{"compound": "pristine TiN(100)", "system": "ordered monolayer of the phosphonic acid C8H19O3P (R-PO(OH)2 → RPO3H* + ½ H2, R = octyl)", "method": "BEEF-vdW on rev-vdW-DF2 geometries", "remark": "this kind of calculation missed its lab check", "most stable coverage by energy per molecule (among 3.2, 3.74 and 4.48) [molecules/nm²]": 3.20}
{"compound": "the reaction CHNH* → HCN* + H* on Si-terminated MnP-type RhSi(011) (axes b < a < c)", "method": "rev-vdW-DF2", "transition-state N–H bond length for the bond being broken [Å]": 1.48, "imaginary frequency of the transition state (magnitude, rigid slab) [cm-1]": 1226, "net adsorbate charge at the transition state from Bader analysis [e]": -1.27, "ZPE difference between transition state and initial state [eV]": -0.20}